Simulation summary

- orthorhombic ordered Mg$_{0.5}$Zn$_{0.5}$O (No. 26), substitutional cobalt on the zinc site (Co$_{\mathrm{Zn}}$), ordered phase of the alloy: DD-RSH-CAM d$_{NN}$(Co–O) at q = +2 1.78 angstrom, Co displacement from the ideal lattice site, charge state +2 0.02 angstrom, d$_{NN}$(Co–O) at q = +1 1.85 angstrom, Co displacement from the ideal lattice site, charge state +1 0.03 angstrom, d$_{NN}$(Co–O) at q = 0 2.00 angstrom, Co displacement from the ideal lattice site, charge state 0 0.00 angstrom
- bare Al(111), ordered monolayer of the phosphonic acid C2H7O3P (R-PO(OH)2 → RPO3H* + ½ H2, R = ethyl), 4.15 molecules per nm², 2 per cell: rev-vdW-DF2 (remark: this kind of calculation missed its lab check) film thickness from the topmost atom of the uncoated substrate to the topmost atom of the monolayer, ignoring hydrogen 4.9 angstrom
- wurtzite AlN (P63mc), Ga on Al's site next to a vacancy of Al, charge -2, spin 1/2, about Cs symmetry, nucleus: N with 4 Al at 1.89 to 1.90 Å, 2.89 Å from the atom with the most spin, mean of 2 alike: r²SCAN on HSE06 geometries ¹⁴N quadrupole coupling constant e²qQ/h -0.07 MHz, ∫(ρ↑ − ρ↓) dV over the atom's Voronoi cell 0.037 electrons
- 4H-SiC, magnesium–fluorine defect pair (Mg$_{\mathrm{Si}}$–F$_{\mathrm{C}}$), 4H polytype, charge +1, on the Si site with 4 C at 1.88 to 1.89 Å and the C site with 4 Si at 1.88 to 1.90 Å, atom: C with 3 Si at 1.81 to 1.83 Å and 1 Mg at 2.05 Å, 2.1 Å from the defect: r²SCAN ΔSCF (remark: such values missed their lab check) C 1s binding energy shift with respect to the corresponding site in the pristine bulk -0.92 eV, C 1s core-level shift with respect to the site-averaged pristine bulk value -0.94 eV, C 1s initial-state CLS vs. the equivalent site in defect-free bulk -0.92 eV, final-state term of the C 1s CLS (referenced to the equivalent site in the defect-free bulk) 0.00 eV
- freestanding 2H-WS$_{2}$ (monolayer, 4% biaxial tensile strain) with one adsorbed F atom: r²SCAN+rVV10 (remark: such values missed their lab check) transition level ε(0/+) measured from the VBM 0.24 eV, transition level ε(0/+) measured down from the CBM 0.77 eV, ε(+1/0) − E$_{vac}$ -5.45 eV, transition level ε(-/0) measured from the VBM 0.77 eV, transition level ε(-/0) measured down from the CBM 0.25 eV, ε(0/-1) − E$_{vac}$ -4.92 eV
- Si$_{2}$N$_{2}$O in non-crystalline form, reaction Si-O + CH3OH → Si-OCH3 + H-O of one molecule with one Si-O bond, single representative site, Si-O length 1.61 Å, attacked Si coordination 3 O + 1 N, leaving O coordination 2 Si, Si-O-Si angle 114 deg, intact molecule beside the bond: r²SCAN+rVV10 (remark: a learned potential made the glass) atoms-in-molecules (AIM) charge on the Si undergoing attack 3.21 e, QTAIM charge of the leaving O atom -1.63 e, Bader charge q of the O from the incoming molecule -1.34 e, net Bader charge on the transferring H 0.66 e
- cubic ordered Mg$_{0.25}$Zn$_{0.75}$Se (No. 215), interstitial palladium (Pd$_{\mathrm{i}}$), ordered phase of the alloy: r2SCAN meta-GGA (remark: the spin is unsure; a lower state may be missing) N$_{unpaired}$ (q = +1) 1, N$_{unpaired}$ (q = 0) 0.0, m$_{loc}$(Pd), q = +1, PAW-sphere projection 0.53 μ_B
- near-interfacial C_i defect in the SiO$_{2}$-on-4H-SiC(11-20) structure, depth 6.3 Å on the 4H-SiC side of interface 2, 1-C/2-Si bonded at q = +2, 1-C/3-Si bonded at q = -2: HISS (remark: one site in one model; the same calculation in HSE06 missed its lab check) effective Hubbard correlation energy U of the defect at charge +1 0.76 eV, effective Hubbard correlation energy U of the defect at charge 0 1.06 eV, effective Hubbard correlation energy U of the defect at charge -1 0.38 eV